DFT results

silver palladium copper boride (AgPd11Cu4B2) (Pm), dopants close together; DFT-HSE06 (remark: doubtful: the cells may differ in a second way, such as a distortion that only some of them made, so their differences needn't come from the stated change); density of states within about 0.4 eV of the Fermi level 0.270 states/eV per atom
intermetallic Pt2NiGa (P4/mmm), neutral platinum-on-gallium antisite (PtGa), 32-atom host supercell; DFT-r2SCAN; density of states within about 0.4 eV of the Fermi level 0.646 states/eV per atom; spin polarisation near the Fermi level -46.68 %; net spin moment of the cell 8.35 μB; largest spin moment on one atom 0.770 μB
intermetallic La3NiIr2Zn3 (P-62m); WC; density of states within about 0.4 eV of the Fermi level 0.572 states/eV per atom
MgSc2Pt2 (P4/mbm), neutral Pt interstitial, 30-atom cell; optPBE-vdW; density of states within about 0.4 eV of the Fermi level 0.658 states/eV per atom
SrCuGa2Al (I-4m2), Ge substituting for Ga, 1 in 10; DFT-PBEsol; density of states within about 0.4 eV of the Fermi level 0.340 states/eV per atom
HfZr3CN3 (Pm-3m); DFT-HSE06; density of states within about 0.4 eV of the Fermi level 0.260 states/eV per atom
intermetallic YNi4Sn6 (I-42m); DFT-r2SCAN; density of states within about 0.4 eV of the Fermi level 0.523 states/eV per atom
intermetallic MgScPtCu (F-43m), gallium incorporated on the platinum sublattice (GaPt), 1/8 substitution; DFT-r2SCAN; density of states within about 0.4 eV of the Fermi level 0.481 states/eV per atom
NiAs-type AlP (P63/mmc), Au substituting for Al, 1 in 18; DFT (LDA); density of states within about 0.4 eV of the Fermi level 0.211 states/eV per atom
intermetallic TaMoCo5Pt (Amm2); DFT-r2SCAN; density of states within about 0.4 eV of the Fermi level 0.653 states/eV per atom; spin polarisation near the Fermi level -7.31 %; largest spin moment on one atom 1.065 μB
ordered HfPtSe1.5Te2.5 (P1), iron incorporated on the platinum sublattice (FePt) (site 2 of 2), 1/4 substitution; rVV10; density of states within about 0.4 eV of the Fermi level 0.369 states/eV per atom; spin polarisation near the Fermi level -26.22 %; net spin moment of the cell 1.393 μB; largest spin moment on one atom 1.485 μB
yttrium zirconium boride (YZrB4) (P6/mmm), neutral boron vacancy defect (VB), 24-atom host supercell; DFT (LDA); density of states within about 0.4 eV of the Fermi level 0.294 states/eV per atom
intermetallic Ru6CoCuAl8 (P4/mmm), neutral cobalt-on-ruthenium antisite (CoRu) (site 3 of 4), 32-atom host supercell; N12; density of states within about 0.4 eV of the Fermi level 0.575 states/eV per atom
TaNbCN (P3m1); TM; density of states within about 0.4 eV of the Fermi level 0.378 states/eV per atom
intermetallic Pd2CuIn (P4/mmm), neutral boron in an interstitial position (B_i), 32-atom host supercell; DFT-HSE06; density of states within about 0.4 eV of the Fermi level 0.236 states/eV per atom
tungsten titanium molybdenum sulfide (W2TiMoS8) (P3m1), vanadium incorporated on the molybdenum sublattice, 1/4 substitution; r2SCAN+rVV10+SOC; density of states within about 0.4 eV of the Fermi level 0.190 states/eV per atom
intermetallic Zr3Ni2PdAl3 (P-62m); DFT-PBEsol; density of states within about 0.4 eV of the Fermi level 0.568 states/eV per atom
Zr5Si3N (P-31m), neutral N vacancy, 54-atom cell; r2SCAN+SOC; density of states within about 0.4 eV of the Fermi level 0.444 states/eV per atom
intermetallic Au8CuSn2 (C2/m); DFT-PBEsol; density of states within about 0.4 eV of the Fermi level 0.324 states/eV per atom
hafnium gold zinc carbide (Hf4AuZnC2) (P-6m2); v2-sregTM; density of states within about 0.4 eV of the Fermi level 0.598 states/eV per atom
ScTiIr (P31m); vdW-DF-cx; density of states within about 0.4 eV of the Fermi level 1.077 states/eV per atom
Fe11Co5 (P4/mmm); DFT-r2SCAN; density of states within about 0.4 eV of the Fermi level 0.370 states/eV per atom; spin polarisation near the Fermi level -28.02 %; largest spin moment on one atom 2.916 μB
ordered PtS0.25Se1.25Te0.5 (P1), neutral interstitial selenium (Se_i), 24-atom host supercell; r2SCAN+rVV10; density of states within about 0.4 eV of the Fermi level 0.265 states/eV per atom
La2PtAs2 (P63/mmc), P substituting for As (6-fold site), 1 in 12; DFT-PBEsol; density of states within about 0.4 eV of the Fermi level 0.255 states/eV per atom